Calculated properties

| compound | symmetry | system | functional | remark | result | experimental value |
|---|---|---|---|---|---|---|
| SrMg2In6(100) surface | Immm, #71 | 6.7 Å film | DFT (r2SCAN) | doubtful: the cells may differ in a second way, such as a distortion that only some of them made, so their differences needn't come from the stated change | density of electronic states g(E) within roughly 0.2 eV on either side of the Fermi level 0.532 states/eV per atom | - |
| ordered Ga0.2Al0.8P0.8As0.2 | I-4, #82 | neutral V_Ga, 40-atom cell | BLYP+SOC | - | total magnetic moment per cell 2.992 μB; highest spin magnetic moment among all atomic sites 0.253 μB; magnitude of the largest atomic orbital magnetic moment 0.001 μB | - |
| Sr2Mg2Ag3AuZn2 | C2, #5 | - | DFT (PBEsol) | - | mean nearest-neighbour (NN) distance of silver for a coordination number of 5 2.795 Å; mean nearest-neighbour (NN) distance of gold for a coordination number of 5 2.769 Å | - |
| Pt2SSe3 | Cm | sheet, 1 layer | rVV10 | - | cleavage energy Ecl 0.50 J/m² | - |
| Sc3Au2Al2Zn2 | Cm, #8 | - | HISS+SOC | - | theoretical band gap 0.00 eV | - |
| stannite-type CZTS | - | Hg_Cu, 1 in 8 | DFT (PBEsol) | - | theoretical ε(lowest unoccupied) − ε(highest occupied) 0.000 eV | - |
| Ni2GeO4 | Fd-3m | - | DFT (r2SCAN) | - | highest spin magnetic moment among all atomic sites 1.677 μB | ordered moment 2.2 μB (cubic, for Ni, 4.2 K) |
| Pd5Te(010) surface | C2/m, #12 | 11.9 Å film | DFT (PBEsol) | - | surface energy per unit area 1.67 J/m² | - |
| AgAl(100) surface | P4/mmm, #123 | 12.8 Å film | SOGGA | - | E_vac − EF 4.16 eV | - |
| NiCu3(001) surface | Pmmn, #59 | 17.2 Å film | HSE12s | - | E_vac − EF 4.47 eV | - |
| Sr2ScBiO6 | R-3, #148 | - | DFT (PBEsol) | doubtful | hole conductivity effective mass (directional harmonic mean) 2.666 m_e | - |
| Na2SrSnI6 | R3, #146 | Cs_Na (site 2 of 2), 1 in 6 | hybrid DFT (HSE06) | - | theoretical width of the largest electronic gap close to EF 3.630 eV; theoretical ε(lowest unoccupied) − ε(highest occupied) 3.630 eV | - |
| RbK2NbO4(100) surface | I-42m, #121 | 11.8 Å film | DFT (r2SCAN) | - | theoretical band gap 3.66 eV | - |
| Ge5Si2C | Cmm2 | neutral Cu interstitial, 32-atom cell, from the pure elements | r2SCAN+rVV10 | doubtful: it includes the strain energy of another functional's geometry | ΔEf 1.33 eV | - |
| CsK2At3(10-10) surface | P-3m1, #164 | 18.1 Å film | hybrid DFT (HSE06) | - | theoretical band gap 3.01 eV | - |
| Ba2Pd6CuP(10-10) surface | R-3m, #166 | 7.8 Å film | DFT (r2SCAN) | - | surface energy per unit area 0.95 J/m² | - |
| YHfNi2Al4(010) surface | Amm2, #38 | 8.1 Å film | r2SCAN+rVV10 | - | surface energy per unit area 2.10 J/m² | - |
| MgCdZnSe3(11-20) surface | P3m1, #156 | 8.3 Å film | HISS | - | theoretical minimum direct band gap 3.220 eV | - |
| molybdenum(VI) oxide-II | - | Bi_Mo, 1 in 8 | DFT (LDA) | - | total magnetic moment per cell 1 μB; highest spin magnetic moment among all atomic sites 0.627 μB | - |
| IrBiS | Pca21 | (100) surface, 6.1 Å film | hybrid DFT (HSE06) | doubtful: it includes the strain energy of another functional's geometry | surface energy per unit area 0.92 J/m² | - |
| Nb6WPt(100) surface | I4/mmm, #139 | 6.9 Å film | SOGGA | - | density of electronic states g(E) within roughly 0.2 eV on either side of the Fermi level 1.203 states/eV per atom | - |
| Li4SrAs2(11-20) surface | R-3m, #166 | 6.6 Å film | DFT (PBEsol) | - | theoretical band gap 0.53 eV | - |
| Y4InSnC2 | P-6m2 | neutral In interstitial, 32-atom cell, from the pure elements | DFT (PBEsol) | doubtful: a reported test of magnetic order or of stability may not show what is said of it | ΔEf -0.69 eV | - |
| zirconium germanate (ZrGeO4) | C2/c, #15 | In_Ge, 1 in 4 | hybrid DFT (HSE06) | doubtful: it includes the strain energy of another functional's geometry | energy of substitution 3.80 eV | - |
| Fe5Co3NiPd | Cm, #8 | - | DFT (r2SCAN) | - | volume per atom 11.9 Å^3/atom | - |
| YAgS2 | P2/m | (100) surface, 13.0 Å film | HISS | - | theoretical band gap 3.55 eV | - |
| MnFeBr4 | R-3m, #166 | neutral V_Fe, 24-atom cell | rVV10 | - | density of electronic states g(E) within roughly 0.4 eV on either side of the Fermi level 0.702 states/eV per atom; spin polarisation near the Fermi level 8.35 %; total magnetic moment per cell 33.69 μB; highest spin magnetic moment among all atomic sites 4.492 μB | - |
| Cd3S2Te | Fdd2, #43 | I_Te, 1 in 4 | vdW-DF-cx | - | theoretical width of the largest electronic gap close to EF 0.623 eV; theoretical ε(lowest unoccupied) − ε(highest occupied) 0.000 eV | - |
| CsPdCl3 | Ibam | (010) surface, 13.6 Å film | HSE12+SOC | - | theoretical band gap 3.78 eV | - |
| RbSr2TaO5 | Immm, #71 | - | MS-PBEl | doubtful: it includes the strain energy of another functional's geometry | formation energy from the elements -2.67 eV/atom | - |
| BSi2As(110) surface | I-42d, #122 | 3.6 Å film | LAK | - | theoretical minimum direct band gap 0.772 eV | - |
| TaNb8(100) surface | I4/mmm, #139 | 4.9 Å film | hybrid DFT (HSE06) | - | theoretical band gap 0.00 eV | - |